compound & system & theory & net spin within the atom's Voronoi cell [electrons] \\
\hline
monoclinic hafnium dioxide & H at an interstitial site next to Ta incorporated on the Hf sublattice, charge -1, spin 1/2, about C1 symmetry, nucleus: Ta with 1 H at 1.79 Å and 7 O at 2.07 to 2.31 Å, part of the defect and with the most spin & r2SCAN on HSE06 geometries & 0.670 \\